{"compound": "Mg2 Si2 Sr1", "space_group": "I4/mmm, tetragonal", "method": "r2SCAN meta-GGA", "Sr 4d projected DOS at the Fermi level (states/eV per Sr atom)": 0.27, "Si 3p projected DOS at the Fermi level (states/eV per Si atom)": 0.25}
{"compound": "TiMn4Co10Ga5", "space_group": "R-3m", "method": "r2SCAN meta-GGA", "Ti 3d projected DOS at the Fermi level (states/eV per Ti atom)": 0.28, "Mn 3d projected DOS at the Fermi level (states/eV per Mn atom)": 0.39, "Co 3d projected DOS at the Fermi level (states/eV per Co atom)": 0.52, "Ga 4s projected DOS at the Fermi level (states/eV per Ga atom)": 0.022, "Ga 4p projected DOS at the Fermi level (states/eV per Ga atom)": 0.17}
{"compound": "Au4 Ba2 In3 Zn1", "space_group": "P-4m2, tetragonal", "method": "r2SCAN meta-GGA", "Ba 5d projected DOS at the Fermi level (states/eV per Ba atom)": 0.87, "Au 5d projected DOS at the Fermi level (states/eV per Au atom)": 0.095, "Zn 3d projected DOS at the Fermi level (states/eV per Zn atom)": 0.007, "In 5s projected DOS at the Fermi level (states/eV per In atom)": 0.069, "In 5p projected DOS at the Fermi level (states/eV per In atom)": 0.96}
{"compound": "Hf2Cu2Ga", "space_group": "P4/mbm", "method": "r2SCAN meta-GGA", "Hf 5d projected DOS at the Fermi level (states/eV per Hf atom)": 0.79, "Cu 3d projected DOS at the Fermi level (states/eV per Cu atom)": 0.14, "Ga 4s projected DOS at the Fermi level (states/eV per Ga atom)": 0.013, "Ga 4p projected DOS at the Fermi level (states/eV per Ga atom)": 0.31}
{"compound": "Sb1 Se2 Y3", "space_group": "Immm, orthorhombic", "method": "r²SCAN+rVV10", "Y 4d projected DOS at the Fermi level (states/eV per Y atom)": 0.70, "Sb 5s projected DOS at the Fermi level (states/eV per Sb atom)": 0.006, "Sb 5p projected DOS at the Fermi level (states/eV per Sb atom)": 0.11, "Se 4p projected DOS at the Fermi level (states/eV per Se atom)": 0.068}
{"compound": "Ba4 Ca1 O12 Ta3", "space_group": "Im-3m, cubic", "method": "r2SCAN meta-GGA", "Ba 5d projected DOS at the Fermi level (states/eV per Ba atom)": 0.075, "Ca 3d projected DOS at the Fermi level (states/eV per Ca atom)": 0.19, "Ta 5d projected DOS at the Fermi level (states/eV per Ta atom)": 1.36, "O 2p projected DOS at the Fermi level (states/eV per O atom)": 0.064}
{"compound": "Sr2CaRh4Sb3", "space_group": "P-4m2", "method": "r2SCAN meta-GGA", "Sr 4d projected DOS at the Fermi level (states/eV per Sr atom)": 0.46, "Ca 3d projected DOS at the Fermi level (states/eV per Ca atom)": 0.24, "Rh 4d projected DOS at the Fermi level (states/eV per Rh atom)": 0.75, "Sb 5s projected DOS at the Fermi level (states/eV per Sb atom)": 0.028, "Sb 5p projected DOS at the Fermi level (states/eV per Sb atom)": 0.60}
{"compound": "Ba2Gd2Co4O11", "space_group": "P2/m", "method": "r²SCAN+U", "Ba 5d projected DOS at the Fermi level (states/eV per Ba atom)": 0.003, "Gd 5d projected DOS at the Fermi level (states/eV per Gd atom)": 0.008, "Gd 4f projected DOS at the Fermi level (states/eV per Gd atom)": 0.002, "Co 3d projected DOS at the Fermi level (states/eV per Co atom)": 0.17, "O 2p projected DOS at the Fermi level (states/eV per O atom)": 0.11}
{"compound": "As1 Bi1 Co1", "space_group": "P21/c, monoclinic", "method": "r2SCAN meta-GGA", "Co 3d projected DOS at the Fermi level (states/eV per Co atom)": 0.14, "Bi 6s projected DOS at the Fermi level (states/eV per Bi atom)": 0.010, "Bi 6p projected DOS at the Fermi level (states/eV per Bi atom)": 0.067, "As 4s projected DOS at the Fermi level (states/eV per As atom)": 0.013, "As 4p projected DOS at the Fermi level (states/eV per As atom)": 0.067}
{"compound": "Ba1 Ir1 Sb2", "space_group": "Cmcm, orthorhombic", "method": "r²SCAN+rVV10", "Ba 5d projected DOS at the Fermi level (states/eV per Ba atom)": 0.27, "Ir 5d projected DOS at the Fermi level (states/eV per Ir atom)": 0.39, "Sb 5s projected DOS at the Fermi level (states/eV per Sb atom)": 0.025, "Sb 5p projected DOS at the Fermi level (states/eV per Sb atom)": 0.32}
{"compound": "Ba3 La1 Sr12", "space_group": "P4/mmm, tetragonal", "method": "r2SCAN meta-GGA", "Ba 5d projected DOS at the Fermi level (states/eV per Ba atom)": 1.03, "Sr 4d projected DOS at the Fermi level (states/eV per Sr atom)": 0.78, "La 5d projected DOS at the Fermi level (states/eV per La atom)": 2.06, "La 4f projected DOS at the Fermi level (states/eV per La atom)": 0.069}
{"compound": "ordered LaGe0.5Si0.5", "space_group": "Amm2, orthorhombic", "method": "r2SCAN meta-GGA", "La 5d projected DOS at the Fermi level (states/eV per La atom)": 0.91, "La 4f projected DOS at the Fermi level (states/eV per La atom)": 0.082, "Ge 4s projected DOS at the Fermi level (states/eV per Ge atom)": 0.012, "Ge 4p projected DOS at the Fermi level (states/eV per Ge atom)": 0.23, "Si 3p projected DOS at the Fermi level (states/eV per Si atom)": 0.23}
{"compound": "As4 Fe3 Rh1", "space_group": "Pm, monoclinic", "method": "r2SCAN meta-GGA", "Fe 3d projected DOS at the Fermi level (states/eV per Fe atom)": 0.62, "Rh 4d projected DOS at the Fermi level (states/eV per Rh atom)": 0.31, "As 4s projected DOS at the Fermi level (states/eV per As atom)": 0.024, "As 4p projected DOS at the Fermi level (states/eV per As atom)": 0.14}
{"compound": "Au2 Sc5", "space_group": "Ibam, orthorhombic", "method": "r2SCAN meta-GGA", "Sc 3d projected DOS at the Fermi level (states/eV per Sc atom)": 0.50, "Au 5d projected DOS at the Fermi level (states/eV per Au atom)": 0.053}
{"compound": "Mn3 Sc2 Si4", "space_group": "P21/c, monoclinic", "method": "r2SCAN meta-GGA", "Sc 3d projected DOS at the Fermi level (states/eV per Sc atom)": 0.61, "Mn 3d projected DOS at the Fermi level (states/eV per Mn atom)": 0.64, "Si 3p projected DOS at the Fermi level (states/eV per Si atom)": 0.16}
{"compound": "Ga1 La3 Sb1", "space_group": "P21/m, monoclinic", "method": "r²SCAN+rVV10", "La 5d projected DOS at the Fermi level (states/eV per La atom)": 0.57, "La 4f projected DOS at the Fermi level (states/eV per La atom)": 0.050, "Ga 4s projected DOS at the Fermi level (states/eV per Ga atom)": 0.006, "Ga 4p projected DOS at the Fermi level (states/eV per Ga atom)": 0.15, "Sb 5s projected DOS at the Fermi level (states/eV per Sb atom)": 0.004, "Sb 5p projected DOS at the Fermi level (states/eV per Sb atom)": 0.056}
{"compound": "Cr2NiRu", "space_group": "P4/mmm", "method": "r2SCAN meta-GGA", "Cr 3d projected DOS at the Fermi level (states/eV per Cr atom)": 1.00, "Ni 3d projected DOS at the Fermi level (states/eV per Ni atom)": 0.51, "Ru 4d projected DOS at the Fermi level (states/eV per Ru atom)": 1.10}
{"compound": "C1 N1 Ti4", "space_group": "P21/c, monoclinic", "method": "r2SCAN meta-GGA", "Ti 3d projected DOS at the Fermi level (states/eV per Ti atom)": 0.72, "C 2p projected DOS at the Fermi level (states/eV per C atom)": 0.056, "N 2p projected DOS at the Fermi level (states/eV per N atom)": 0.042}
{"compound": "Mg5 Pd2 Sr1", "space_group": "Immm, orthorhombic", "method": "r2SCAN meta-GGA", "Sr 4d projected DOS at the Fermi level (states/eV per Sr atom)": 0.96, "Pd 4d projected DOS at the Fermi level (states/eV per Pd atom)": 0.13}
{"compound": "Ga2 Mg1 Sn1", "space_group": "P4/mmm, tetragonal", "method": "r2SCAN meta-GGA", "Ga 4s projected DOS at the Fermi level (states/eV per Ga atom)": 0.13, "Ga 4p projected DOS at the Fermi level (states/eV per Ga atom)": 0.31, "Sn 5s projected DOS at the Fermi level (states/eV per Sn atom)": 0.082, "Sn 5p projected DOS at the Fermi level (states/eV per Sn atom)": 0.38}
{"compound": "Mn3FeP2", "space_group": "Pmc21", "method": "r2SCAN meta-GGA", "Mn 3d projected DOS at the Fermi level (states/eV per Mn atom)": 0.48, "Fe 3d projected DOS at the Fermi level (states/eV per Fe atom)": 0.46, "P 3p projected DOS at the Fermi level (states/eV per P atom)": 0.14}
{"compound": "Ag1 Cu1 Pd1", "space_group": "C2/m, monoclinic", "method": "r2SCAN meta-GGA", "Pd 4d projected DOS at the Fermi level (states/eV per Pd atom)": 0.27, "Cu 3d projected DOS at the Fermi level (states/eV per Cu atom)": 0.11, "Ag 4d projected DOS at the Fermi level (states/eV per Ag atom)": 0.050}
{"compound": "Mn8 Sc3 W1", "space_group": "P1, triclinic", "method": "r2SCAN meta-GGA", "Sc 3d projected DOS at the Fermi level (states/eV per Sc atom)": 0.73, "W 5d projected DOS at the Fermi level (states/eV per W atom)": 0.98, "Mn 3d projected DOS at the Fermi level (states/eV per Mn atom)": 0.52}
{"compound": "Ag2 Ba3 Sn4", "space_group": "C2/m, monoclinic", "method": "r2SCAN meta-GGA", "Ba 5d projected DOS at the Fermi level (states/eV per Ba atom)": 0.66, "Ag 4d projected DOS at the Fermi level (states/eV per Ag atom)": 0.075, "Sn 5s projected DOS at the Fermi level (states/eV per Sn atom)": 0.019, "Sn 5p projected DOS at the Fermi level (states/eV per Sn atom)": 0.69}